Simulation summary

At the SevenNet-0 (machine-learned potential) level, Ba3B2Hf3O12 in P-62m shows a cell volume per atom of 14.6 A^3/atom.
According to DFT-PBEsol, Mg₃Y₃PtSi₂ in P-62m has a bulk modulus of 82 GPa.
At the PET-OMat-S (machine-learned potential) level, Mg₄CuAl in I422 shows a bulk modulus of 50 GPa.
According to DFT (LDA), Cd₂Mg₅Se₇ in R3m has a cell volume per atom of 26.4 A^3/atom.
According to r²SCAN+D3(BJ)-ATM, MgY2F8 in C2/m (-1.5% uniaxial strain along [010]) has a lowest zone-center optical phonon frequency (negative if imaginary) of 113.1 cm^-1, an average high-frequency dielectric constant of 2.265 and a n_∞ (orientational average) of 1.505.
At the DFT-HSE06 level, LiZn2GaS4 in I-42m shows a heat of formation of -1.07 eV per atom.
According to MGGAC, Al2WO6 in P-31m (-3.6% biaxial strain in the (0001) plane) has a computed electronic band gap of 3.26 eV.
According to DFT-r2SCAN, MgAu₂Ga in P4/mmm has a lowest zone-center optical phonon frequency (negative if imaginary) of 11.20 cm^-1.
According to DFT-PBEsol, MgTiCu2Ga2 in P-3m1 (on the lattice of MgScCu2Ga2) has a phonon-limited basal-plane resistivity at room temperature of 14.71 uOhm cm, a c-axis resistivity due to electron-phonon scattering at room temperature of 14.67 uOhm cm, an e-ph coupling constant of 0.240 and a mean free path of electrons at room temperature of 10.05 nm.
At the DFT-PBEsol level, CaIn₂SnO₆ in R3 (biaxially strained by +1.5% in the (10-10) plane) shows a computed smallest direct gap of 1.735 eV.
According to DFT-PBEsol, GaAl₂P₂Sb in I-4m2 (pressure: 2 GPa) has a cell volume per atom of 22.4 A^3/atom.
According to DFT-PBEsol, Cu₂ZnPbS₄ in I-42m has a bulk modulus of 73 GPa.